4H-SiC, S(Si), lowest formation energy configuration for each q by HSE06 (remark: the same atoms are lower as another defect; not checked against measurements) => (+2/+1) charge transition level above the VBM at -1.5% hydrostatic volume change 2.155 eV, (+2/+1) charge transition level above the VBM at +1.5% hydrostatic volume change 1.941 eV, CTL (+2/+1) referenced to the valence band edge, +2% in-plane biaxial strain on (001) 1.597 eV, (+2/+1) charge transition level above the VBM at -1% strain under uniaxial stress along [100], most favorable defect orientation 1.984 eV, (+2/+1) charge transition level above the VBM at +1% strain under uniaxial stress along [100], most favorable defect orientation 1.906 eV
ferroelectric orthorhombic HfO2, (F(O)–N(O)) defect complex, lowest formation energy configuration for each q by HSE06 (remark: its two charges lie on unlike sites or axes; not checked against measurements) => (0/-2) charge transition level above the VBM at -1.5% hydrostatic volume change 5.715 eV, (0/-2) charge transition level above the VBM at +1.5% hydrostatic volume change 5.598 eV, CTL (0/-2) referenced to the valence band edge, -2% in-plane biaxial strain on (001) 5.627 eV, CTL (0/-2) referenced to the valence band edge, +2% in-plane biaxial strain on (001) 5.609 eV, thermodynamic transition level ε(0/-2) relative to the valence band maximum, uniaxial stress along [100] giving -1% strain 5.649 eV, thermodynamic transition level ε(0/-2) relative to the valence band maximum, uniaxial stress along [100] giving +1% strain 5.658 eV
diamond cubic Si in Fd-3m, Ni on Si's site, in its lowest form at each charge by HSE06 (remark: the spin is unsure) => (0/-1) charge transition level above the VBM at -1.5% hydrostatic volume change 0.639 eV, (0/-1) charge transition level above the VBM at +1.5% hydrostatic volume change 0.620 eV, ε(0/-1) − E_VBM at -2% (001) biaxial strain, lowest-energy orientation 0.732 eV, ε(0/-1) − E_VBM at +2% (001) biaxial strain, lowest-energy orientation 0.380 eV, (0/-1) charge transition level above the VBM at -1% strain under uniaxial stress along [110], most favorable defect orientation 0.589 eV, (0/-1) charge transition level above the VBM at +1% strain under uniaxial stress along [110], most favorable defect orientation 0.582 eV